Simulation summary

compound & symmetry & system & theory & remark & result \\
\hline
clean Ru(0001) surface & - & surface Ru atom (bonded to H and 9 Ru, and to C of the adsorbate; level with the adsorbate-free surface's top heavy atom; one of 4 alike) beside the adsorbed product of the step ZnEt* → Zn* + Et* (earlier: ZnEt2 dissociates at its bond to Et), θ = 0.99 nm⁻² & r2SCAN ΔSCF on r2SCAN+rVV10 geometries & its lab check passed, but had no case like this; the product may have lower forms & core-level Ru 3d5/2 binding energy (from the Fermi level, calibrated to one measured line) 279.79 eV; core-level Ru 3d5/2 binding-energy shift (relative to the substrate's own line) -0.20 eV; initial-state part of the Ru 3d5/2 shift (relative to the substrate's own line) -0.16 eV; final-state (screening) part of the Ru 3d5/2 shift (relative to the substrate's own line) -0.04 eV \\
α-quartz O$_2$Si & - & substitutional Ge on the Si site next to interstitial O, charge +1, spin 1/2, about C1 symmetry, nucleus: Si with 4 O at 1.60 to 1.63 Å, 4.71 Å from the atom with the most spin & HSE & - & net spin on the atom (in its Voronoi cell) 0.001 electrons \\
Rh & Fm-3m, cubic & Ta solute substituting for Rh at the 60° dislocation with Burgers vector 1/2⟨110⟩, b = 1/2⟨110⟩, line direction ⟨110⟩, slip plane (111), defect spacing of 8.0 Å along the line & r2SCAN on PBEsol geometries & this method missed its lab check in other metals & binding energy to the dislocation (positive if they attract) 0.42 eV \\
GaInO$_4$Zn & P2/m, monoclinic & substitutional Mg on the Zn site next to interstitial O, Ga and Zn ordered in rows, charge +1, spin 1/2, about Cs symmetry, nucleus: Ga with 5 O at 1.87 to 2.14 Å, 4.49 Å from the atom with the most spin, mean of 2 alike & r2SCAN on HSE06 geometries & the isotropic part lacks core polarization; in a test radical the isotropic part was over 25% off the all-electron value & isotropic ⁶⁹Ga hyperfine coupling a -9.47 MHz; axial ⁶⁹Ga hyperfine coupling b (A∥ = a + 2b) 0.57 MHz \\
bare TiN(100) compared with a-Si$_3$N$_4$ terminated by 4.3 NH$_2$ and 4.3 NH groups per nm² & - & initial uptake of tricarbonyl(2,3-dimethylbutadiene)ruthenium after the inhibitor trimethoxy(propyl)silane (100 Pa; a layer with a one-molecule gap in each cell wherever it stays), partial pressure of the precursor: 10 Pa & transition-state theory on r2SCAN+rVV10 (no better than guessing on published processes) & this method missed its lab check on sticking probabilities; first steps on ideal surfaces, not a film's selectivity; one patch of a glass that a learned potential made; the slab has a lower form; this approach missed its lab check on selectivity & log10 of the uptake rate on TiN(100) over that on Si3N4 (150 °C) 17.0; log10 of the uptake rate on TiN(100) over that on Si3N4 (250 °C) 14.6; log10 of the uptake rate on TiN(100) over that on Si3N4 (350 °C) 12.9 \\
AlN & P6$_3$mc, hexagonal & (10-10) cleavage with B replacing Al atoms at the fracture plane, hexagonal wurtzite, boron at 1.62 atoms per nm² or 1 per 4 primitive cells in the plane, uncharged cell, split between atomic planes 1.79 Å apart exposing Al and N on both surfaces, B on the relaxed free surface after separation & r²SCAN & - & Bader charge of B 2.23 e; shortest B-N distance 1.404 Å; height of B above the outermost host atom -0.52 Å \\
gaseous ZrCp2Br2 & - & - & PBE0-D3(BJ) & - & shortest Zr-C distance (centre to ligand) 2.486 Å; longest Zr-C distance (centre to ligand) 2.532 Å; Zr-Br distance (centre to ligand) 2.581 Å; intrinsic atomic orbital charge on the central Zr 1.17 e; Bader charge on the central Zr 2.10 e \\
pristine Si(001)(2×1) & - & band of the wag of PH2 bonded to Si (one mode per cell) at the reacting site after the step PH3(g) → PH2* + H* (at the two atoms of one dimer (bare Si and bare C)), 2.4 nm² surface cell & GGA-PBEsol & not checked against measurements; the product may have lower forms; rough, from few k-points & infrared intensity (per cell, summed over both in-plane directions) 370 km/mol \\
gas-phase dissociation InMe2(OCH2CF3) → InMe2 + OCH2CF3 & - & - & B2GP-PLYP-D3(BJ)//ωB97X-D3(BJ) & not checked against measurements & bond dissociation energy at 0 K 3.75 eV \\
bare Mo(110) & - & reaction Mo(CO)6 → Mo(CO)5* + CO* at a full inhibitor layer of butanoic acid (bound by nPrCOOH → C4H7O* + O* + ½ H2; 3.9 per nm²), 1.54 nm² cell, gas at 10 Pa & transition-state theory on optB88-vdW//r2SCAN+rVV10 & not checked against measurements; an unconfirmed saddle; the inhibitors move aside, over an unknown barrier; with estimated vibrations & log10 of the net rate per site in s⁻¹, ignoring competing reactions (150 °C) -18.1; log10 of the net rate per site in s⁻¹, ignoring competing reactions (250 °C) -15.4; log10 of the net rate per site in s⁻¹, ignoring competing reactions (350 °C) -13.5 \\
amorphous ternary oxide containing indium and zinc in a mole ratio of 1 to 3 & - & O atom (bonded to 2 In and 2 Zn; 2.70 Å from the defect) at an O vacancy (charge 0; the missing O was bonded to 3 In and 1 Zn; nearest metals In at 2.0 Å, In at 2.0 Å, In at 2.7 Å, Zn at 2.7 Å and Zn at 2.9 Å) & LAK on r2SCAN geometries & such values missed their lab check; a learned potential made the glass; it may ionize in a larger cell & quadrupole coupling C_Q of ¹⁷O -2.19 MHz \\
Al & Fm-3m, cubic & unsupported nanowire of diameter 0.46 nm with its axis along [110], made, 3-atom repeat unit & r²SCAN & this method missed its lab check on elements' work functions & work function 4.55 eV \\
loss of one H atom from adsorbed CH$_3$CH$_2$CH$_2$C to the Ir(211) surface, leaving CH$_2$CH$_2$CH$_2$C* and H* & - & - & r2SCAN+rVV10//rev-vdW-DF2 & not checked against measurements & reaction energy (each species adsorbed separately) -0.85 eV \\
V_O in a-In-Ga-Zn-O (In:Ga:Zn = 1:4:1) & - & 8-site average, 1 In + 2 Ga around O, E$_F$ = E$_{CBM}$, chemical potential from ½O$_2$ & HSE & a learned potential made the glass; not checked against measurements & formation energy (charge +2) 4.10 eV \\
amorphous mixed oxide of indium, gallium and zinc in the atomic proportions 4:2:3 & - & Zn atom (bonded to 4 O at 1.88 to 2.03 Å), quenched sample no. 2, free of defects & r2SCAN with semicore states & such values missed their lab check; a learned potential made the glass & quadrupole coupling C_Q of ⁶⁷Zn 21.5 MHz \\
O⁻ formation from gaseous OsOCl by electron-induced ion-pair dissociation, leaving OsCl⁺ & - & - & PBE0-D3(BJ)//ωB97X-D3(BJ) & not checked against measurements & thermochemical threshold energy at 0 K 13.03 eV \\
amorphous Al$_2$O$_3$ film surface with an areal OH density of 7.2/nm² & - & MoCl5 adsorbed on a full inhibitor layer of ethanol (bound by EtOH + OH* → C2H5O* + H2O; 5.4 per nm²), surface cell area 1.11 nm² & r2SCAN+rVV10 & not checked against measurements; one patch of a glass that a learned potential made; the slab has a lower form & molecular adsorption energy (negative if bound) -1.02 eV \\
substrate-free HfO$_2$ film 8 cation layers thick, cut parallel to the (110) plane of the monoclinic P21/c crystal & - & 38 Å² surface cell, 1 NH$_3$ added to each of the top and bottom faces & one-shot HSE06 on r2SCAN+rVV10 orbitals and geometries & this method missed its lab check; sensitive to the arrangement of H; the k-mesh can miss a band edge & ionisation energy (from the bulk band edge, mean of both faces) 5.59 eV \\
gaseous InHI2 & - & name: hydridodiiodoindium & ωB97X-D3(BJ) & - & harmonic wavenumber (mode 1 of 6 in ascending order) 55 cm-1; harmonic wavenumber (mode 2 of 6 in ascending order) 209 cm-1; harmonic wavenumber (mode 3 of 6 in ascending order) 243 cm-1; harmonic wavenumber (mode 4 of 6 in ascending order) 367 cm-1; harmonic wavenumber (mode 5 of 6 in ascending order) 485 cm-1; harmonic wavenumber (mode 6 of 6 in ascending order) 1916 cm-1 \\